Q: What does HSE give for the (110) surface of Sr4BiSbO (I4mm) (ending in half a plane of Sr over Sr2BiSbO, from the bulk band edges)?
A: The ionization energy is 2.57 eV.

Task: estimate the r2SCAN+rVV10 with HSE06 band edges result for aluminum at the hafnium position (Al_{Hf}) in hafnium disulphide (R-3m, #166) (in the growth that favours it most).
Answer: formation energy with Fermi level in mid gap 0.92 eV

Task: estimate the r²SCAN result for Y3C4 (P4/mnc).
Answer: energy of formation -0.47 eV/atom

Q: What does HSE give for the SrZr(BO3)2(10-14) surface (R-3, #148) (outermost layer O, subsurface O and SrZrB2O2, from the bulk band edges)?
A: The electron affinity is 1.31 eV.

Q: What does r²SCAN give for the (12-1) surface of Ca2TiNbO6 (P21/m) (ending in 4 O over O)?
A: The work function is 3.16 eV.

Q: What does r²SCAN give for the orthorhombic copper monosulfide(010) surface (outermost layer Cu, subsurface S, 2 Cu and 4 S)?
A: The surface energy is 0.49 J/m2.

Task: estimate the r2SCAN+rVV10 with HSE06 band edges result for a germanium self-interstitial (Ge_{i}) in PdGeS3 (C2/m, #12).
Answer: unpaired electrons (charge +2) 0.00, unpaired electrons (charge +1) 1 and unpaired electrons (charge 0) 0.00

Task: estimate the r²SCAN result for the Ca3Cu2Zn2P4(10-11) surface (P-3m1, #164) (outermost layer Ca (out of CaP), subsurface Cu, P (out of CaP) and P).
Answer: tensile surface stress averaged over directions -0.4 N/m

Task: estimate the r²SCAN result for the Hf4C3O(010) surface (Cmmm, #65) (outermost layer Hf2C2, subsurface Hf2CO and, on the other side, outermost layer Hf2CO, subsurface Hf2C2).
Answer: mean surface energy 1.81 J/m² and mean tensile surface stress averaged over directions 3.2 N/m

Q: What does r2SCAN+rVV10 give for the Ca2Bi(001) surface (I4/mmm, #139) (outermost layer Ca, subsurface Bi, from the bulk band edges)?
A: The ionization energy is 2.72 eV.

Q: What does r²SCAN give for the (21-1) surface of In7GaO12 (C2/c) (ending in 3 O over 2 O)?
A: The outer atoms move out from slab middle (O) is 0.01 Å.

Task: estimate the r²SCAN result for the BaNi2Ge(011) surface (Pmmn, #59) (outermost layer Ba, subsurface Ni).
Answer: surface energy 1.11 J/m2